Simulation summary

Calculations on a 2D sheet of monoclinic RhTeCl (#12) (1 monolayer) with r²SCAN+D3(BJ) yield an electron effective mass of 0.44 mₑ.
Calculations on Ca substituting for Ba in BaLaTi2O5 (P4/mmm) (1 in 4) with PBEsol yield a D(E) averaged from about 0.4 eV below to about 0.4 eV above E$_F$ of 0.353 states/eV per atom.
With optB88-vdW, we obtain for the (11-20) surface plane of rhombohedral Ta$_3$Ru$_4$Al (#166) (slab thickness = 10.9 Å) a workfunction of 4.5 eV.
With PBEsol, we obtain for InAl4PSb4 (I-4) a theoretical E$_{gap}$ of 1.1 eV.
Calculations on a neutral lanthanum vacancy in rhombohedral La$_2$FePdO$_6$ (#148) (30-site supercell) with PBEsol+DMFT (remark: not the ground state) yield a largest screened d-shell local moment in the paramagnetic phase of 4.522 μB and a largest instantaneous d-electron local moment of 4.577 μB.
With LDA, we obtain for the (010) surface plane of monoclinic MoSi$_3$C$_4$ (#8) (slab thickness = 7.7 Å) (remark: doubtful: it includes the strain energy of another functional's geometry) a surface formation energy of 2.4 J/m².
Calculations on monoclinic Zn$_3$HgV$_4$O$_{14}$ (#5) with r²SCAN yield a mean bond length at the Zn site for 6-fold coordination of 2.141 angstrom and a mean bond length at the Hg site for 6-fold coordination of 2.412 angstrom.
Calculations on the (001) surface plane of tetragonal GdNi$_4$As$_2$ (#136) (slab thickness = 9.3 Å) with PET-OMat-S (machine-learned potential) yield a surface formation energy of 1.7 J/m².